Simulation summary

| Formula | Space group | System | Theory | Density of states within about 0.4 eV of the Fermi level [states/eV per atom] |
|---|---|---|---|---|
| As$_{8}$Hf$_{2}$Ni$_{3}$Zr$_{2}$ | No. 115 | silicon atom occupying an arsenic lattice site (site 3 of 4), 6.25% Si doping | r2SCAN | 0.445 |
| Pd$_{6}$Pt$_{2}$V | No. 69 | - | r2SCAN+SOC | 1.001 |